Calculated properties

Li5N4Tc (space group Pmmn) by r2SCAN shifted to the HSE06 gap → E_onset (direct absorption, α = 1/μm) 3.60 eV, calculated absorption onset relative to the band gap 0.26 eV, E_onset (direct absorption, α = 10/μm) 3.77 eV, α at 589 nm (direct transitions only) 0.00 per μm, η_max of an ideal 0.5 μm thick solar cell (direct transitions only) 0.9 %
FrOH·H2O (space group Amm2) by r2SCAN shifted to the HSE06 gap → E_onset (direct absorption, α = 1/μm) 5.79 eV, calculated absorption onset relative to the band gap 0.42 eV, E_onset (direct absorption, α = 10/μm) 7.16 eV, α at 589 nm (direct transitions only) 0.00 per μm, η_max of an ideal 0.5 μm thick solar cell (direct transitions only) 0.0 %
TbCmV2O8 (space group I-4m2) by r2SCAN shifted to the HSE06 gap (remark: 4f levels left out) → E_onset (direct absorption, α = 1/μm) 4.37 eV, calculated absorption onset relative to the band gap 0.33 eV, E_onset (direct absorption, α = 10/μm) 4.89 eV, α at 589 nm (direct transitions only) 0.00 per μm, η_max of an ideal 0.5 μm thick solar cell (direct transitions only) 0.0 %
Ba2IBrF2 (space group P4mm) by r2SCAN+rVV10 shifted to the HSE06 gap → E_onset (direct absorption, α = 1/μm) 5.69 eV, calculated absorption onset relative to the band gap 0.26 eV, E_onset (direct absorption, α = 10/μm) 6.58 eV, α at 589 nm (direct transitions only) 0.00 per μm, η_max of an ideal 0.5 μm thick solar cell (direct transitions only) 0.0 %
RbKTeO3 (space group P321) by r2SCAN shifted to the HSE06 gap → E_onset (direct absorption, α = 1/μm) 4.93 eV, calculated absorption onset relative to the band gap 0.20 eV, E_onset (direct absorption, α = 10/μm) 4.98 eV, α at 589 nm (direct transitions only) 0.00 per μm, η_max of an ideal 0.5 μm thick solar cell (direct transitions only) 0.0 %
C18H14N2 (space group Pc) by r2SCAN+rVV10 shifted to the HSE06 gap → E_onset (direct absorption, α = 1/μm) 3.92 eV, calculated absorption onset relative to the band gap 0.11 eV, E_onset (direct absorption, α = 10/μm) 3.93 eV, α at 589 nm (direct transitions only) 0.00 per μm, η_max of an ideal 0.5 μm thick solar cell (direct transitions only) 0.1 %
PPbRbS4 (space group P2_12_12_1) by r2SCAN shifted to the HSE06 gap + spin-orbit coupling → E_onset (direct absorption, α = 1/μm) 3.02 eV, calculated absorption onset relative to the band gap 0.13 eV, E_onset (direct absorption, α = 10/μm) 3.37 eV, α at 589 nm (direct transitions only) 0.00 per μm, η_max of an ideal 0.5 μm thick solar cell (direct transitions only) 3.9 %
CdF6RbSb (space group P3) by r2SCAN shifted to the HSE06 gap → E_onset (direct absorption, α = 1/μm) 5.54 eV, calculated absorption onset relative to the band gap 0.18 eV, E_onset (direct absorption, α = 10/μm) 5.55 eV, α at 589 nm (direct transitions only) 0.00 per μm, η_max of an ideal 0.5 μm thick solar cell (direct transitions only) 0.0 %
AcLaS4Tl2 (space group P2/m) by r2SCAN+rVV10 shifted to the HSE06 gap → E_onset (direct absorption, α = 1/μm) 3.33 eV, calculated absorption onset relative to the band gap 0.67 eV, E_onset (direct absorption, α = 10/μm) 3.90 eV, α at 589 nm (direct transitions only) 0.00 per μm, η_max of an ideal 0.5 μm thick solar cell (direct transitions only) 2.0 %
Al2MnO4 (space group Imma) by r2SCAN+U shifted to the HSE06 gap → E_onset (direct absorption, α = 1/μm) 4.44 eV, calculated absorption onset relative to the band gap 1.30 eV, E_onset (direct absorption, α = 10/μm) 6.32 eV, α at 589 nm (direct transitions only) 0.00 per μm, η_max of an ideal 0.5 μm thick solar cell (direct transitions only) 0.3 %
C8H2N10O9 (space group Fdd2) by r2SCAN+rVV10 shifted to the HSE06 gap → E_onset (direct absorption, α = 1/μm) 3.87 eV, calculated absorption onset relative to the band gap 0.03 eV, E_onset (direct absorption, α = 10/μm) 4.06 eV, α at 589 nm (direct transitions only) 0.00 per μm, η_max of an ideal 0.5 μm thick solar cell (direct transitions only) 0.1 %
CuF8Sb2 (space group C2/m) by r2SCAN+rVV10 shifted to the HSE06 gap → E_onset (direct absorption, α = 1/μm) 3.59 eV, calculated absorption onset relative to the band gap 0.03 eV, E_onset (direct absorption, α = 10/μm) 3.87 eV, α at 589 nm (direct transitions only) 0.00 per μm, η_max of an ideal 0.5 μm thick solar cell (direct transitions only) 0.8 %
Ag2Cl4CsNa (space group I222) by r2SCAN+rVV10 shifted to the HSE06 gap → E_onset (direct absorption, α = 1/μm) 4.23 eV, calculated absorption onset relative to the band gap 0.98 eV, E_onset (direct absorption, α = 10/μm) 4.83 eV, α at 589 nm (direct transitions only) 0.00 per μm, η_max of an ideal 0.5 μm thick solar cell (direct transitions only) 0.0 %
Rb2PbCr2O8 (space group R-3m) by r2SCAN shifted to the HSE06 gap → E_onset (direct absorption, α = 1/μm) 3.86 eV, calculated absorption onset relative to the band gap 0.23 eV, E_onset (direct absorption, α = 10/μm) 3.89 eV, α at 589 nm (direct transitions only) 0.00 per μm, η_max of an ideal 0.5 μm thick solar cell (direct transitions only) 0.1 %
(NH4)2Zn5(HPO3)6·4H2O (space group P-1) by r2SCAN+rVV10 shifted to the HSE06 gap → E_onset (direct absorption, α = 1/μm) 7.38 eV, calculated absorption onset relative to the band gap 0.16 eV, E_onset (direct absorption, α = 10/μm) 7.84 eV, α at 589 nm (direct transitions only) 0.00 per μm, η_max of an ideal 0.5 μm thick solar cell (direct transitions only) 0.0 %
Ca2O6TaTm (space group P2_1/c) by r2SCAN shifted to the HSE06 gap (remark: 4f levels left out) → E_onset (direct absorption, α = 1/μm) 5.87 eV, calculated absorption onset relative to the band gap 0.11 eV, E_onset (direct absorption, α = 10/μm) 6.04 eV, α at 589 nm (direct transitions only) 0.00 per μm, η_max of an ideal 0.5 μm thick solar cell (direct transitions only) 0.0 %
Cl5NaNp (space group C2/c) by r2SCAN+rVV10 shifted to the HSE06 gap → E_onset (direct absorption, α = 1/μm) 3.50 eV, calculated absorption onset relative to the band gap 0.26 eV, E_onset (direct absorption, α = 10/μm) 4.55 eV, α at 589 nm (direct transitions only) 0.00 per μm, η_max of an ideal 0.5 μm thick solar cell (direct transitions only) 1.3 %
HfO4Sn (space group I4_1md) by r2SCAN shifted to the HSE06 gap → E_onset (direct absorption, α = 1/μm) 4.69 eV, calculated absorption onset relative to the band gap 0.63 eV, E_onset (direct absorption, α = 10/μm) 5.67 eV, α at 589 nm (direct transitions only) 0.00 per μm, η_max of an ideal 0.5 μm thick solar cell (direct transitions only) 0.0 %
F19MgO5V6 (space group P1) by r2SCAN+U+rVV10 shifted to the HSE06 gap → E_onset (direct absorption, α = 1/μm) 2.76 eV, calculated absorption onset relative to the band gap 0.03 eV, E_onset (direct absorption, α = 10/μm) 3.45 eV, α at 589 nm (direct transitions only) 0.00 per μm, η_max of an ideal 0.5 μm thick solar cell (direct transitions only) 2.9 %
Al2NaO6P (space group C2/c) by r2SCAN shifted to the HSE06 gap → E_onset (direct absorption, α = 1/μm) 6.61 eV, calculated absorption onset relative to the band gap 0.18 eV, E_onset (direct absorption, α = 10/μm) 8.63 eV, α at 589 nm (direct transitions only) 0.00 per μm, η_max of an ideal 0.5 μm thick solar cell (direct transitions only) 0.0 %
AlO6SnTa (space group P-31c) by r2SCAN shifted to the HSE06 gap → E_onset (direct absorption, α = 1/μm) 5.14 eV, calculated absorption onset relative to the band gap 0.77 eV, E_onset (direct absorption, α = 10/μm) 5.38 eV, α at 589 nm (direct transitions only) 0.00 per μm, η_max of an ideal 0.5 μm thick solar cell (direct transitions only) 0.0 %
Cl4LiRh (space group P2/m) by r2SCAN+rVV10 shifted to the HSE06 gap → E_onset (direct absorption, α = 1/μm) 3.09 eV, calculated absorption onset relative to the band gap 0.36 eV, E_onset (direct absorption, α = 10/μm) 3.30 eV, α at 589 nm (direct transitions only) 0.00 per μm, η_max of an ideal 0.5 μm thick solar cell (direct transitions only) 3.1 %
BaN4Sr2W (space group Pmn2_1) by r2SCAN shifted to the HSE06 gap → E_onset (direct absorption, α = 1/μm) 3.52 eV, calculated absorption onset relative to the band gap 0.42 eV, E_onset (direct absorption, α = 10/μm) 3.76 eV, α at 589 nm (direct transitions only) 0.00 per μm, η_max of an ideal 0.5 μm thick solar cell (direct transitions only) 1.5 %
CdOSSr (space group P6_3mc) by r2SCAN shifted to the HSE06 gap → E_onset (direct absorption, α = 1/μm) 3.03 eV, calculated absorption onset relative to the band gap 0.03 eV, E_onset (direct absorption, α = 10/μm) 3.96 eV, α at 589 nm (direct transitions only) 0.00 per μm, η_max of an ideal 0.5 μm thick solar cell (direct transitions only) 4.2 %
C10H11BrO (space group P2_1) by r2SCAN+rVV10 shifted to the HSE06 gap → E_onset (direct absorption, α = 1/μm) 5.36 eV, calculated absorption onset relative to the band gap 0.09 eV, E_onset (direct absorption, α = 10/μm) 5.42 eV, α at 589 nm (direct transitions only) 0.00 per μm, η_max of an ideal 0.5 μm thick solar cell (direct transitions only) 0.0 %
C13H8AgF3N2O3S2 (space group P-1) by r2SCAN+rVV10 shifted to the HSE06 gap → E_onset (direct absorption, α = 1/μm) 3.45 eV, calculated absorption onset relative to the band gap 0.04 eV, E_onset (direct absorption, α = 10/μm) 3.70 eV, α at 589 nm (direct transitions only) 0.00 per μm, η_max of an ideal 0.5 μm thick solar cell (direct transitions only) 1.0 %
β-HNSr by r2SCAN shifted to the HSE06 gap → E_onset (direct absorption, α = 1/μm) 3.48 eV, calculated absorption onset relative to the band gap 0.31 eV, E_onset (direct absorption, α = 10/μm) 3.80 eV, α at 589 nm (direct transitions only) 0.00 per μm, η_max of an ideal 0.5 μm thick solar cell (direct transitions only) 1.3 %
Fr2ICl (space group R-3m) by r2SCAN shifted to the HSE06 gap + spin-orbit coupling → E_onset (direct absorption, α = 1/μm) 4.42 eV, calculated absorption onset relative to the band gap 0.13 eV, E_onset (direct absorption, α = 10/μm) 5.44 eV, α at 589 nm (direct transitions only) 0.00 per μm, η_max of an ideal 0.5 μm thick solar cell (direct transitions only) 0.0 %
Cl6KNaNp (space group P-31c) by r2SCAN+rVV10 shifted to the HSE06 gap → E_onset (direct absorption, α = 1/μm) 3.74 eV, calculated absorption onset relative to the band gap 0.05 eV, E_onset (direct absorption, α = 10/μm) 4.93 eV, α at 589 nm (direct transitions only) 0.00 per μm, η_max of an ideal 0.5 μm thick solar cell (direct transitions only) 0.3 %
CsInO4Si (space group Imm2) by r2SCAN shifted to the HSE06 gap → E_onset (direct absorption, α = 1/μm) 4.82 eV, calculated absorption onset relative to the band gap 0.37 eV, E_onset (direct absorption, α = 10/μm) 5.53 eV, α at 589 nm (direct transitions only) 0.00 per μm, η_max of an ideal 0.5 μm thick solar cell (direct transitions only) 0.0 %
BiO6Sr2Ta (space group C2/m) by r2SCAN shifted to the HSE06 gap → E_onset (direct absorption, α = 1/μm) 3.63 eV, calculated absorption onset relative to the band gap 0.22 eV, E_onset (direct absorption, α = 10/μm) 4.07 eV, α at 589 nm (direct transitions only) 0.00 per μm, η_max of an ideal 0.5 μm thick solar cell (direct transitions only) 0.8 %
H7LaMg2 (space group P4_12_12) by r2SCAN shifted to the HSE06 gap → E_onset (direct absorption, α = 1/μm) 3.80 eV, calculated absorption onset relative to the band gap 0.36 eV, E_onset (direct absorption, α = 10/μm) 3.95 eV, α at 589 nm (direct transitions only) 0.00 per μm, η_max of an ideal 0.5 μm thick solar cell (direct transitions only) 0.3 %